Simulation summary

According to PBE+U, Bi2 Cr1 K1 O7 (#5) (remark: doubtful) has a density of states within about 0.4 eV of the Fermi level of 0.397 states/eV per atom.

According to SCAN, B6O (R-3m) has a mean electron mass of 0.33 electron masses.

At the Stillinger-Weber (force field) level, ZnHgSSe (P3m1) shows a volume of 24.0 Å³ per atom.

At the HSEsol level, Al1 In1 N4 Sb2 (#115) shows a calculated band gap of 0.00 eV.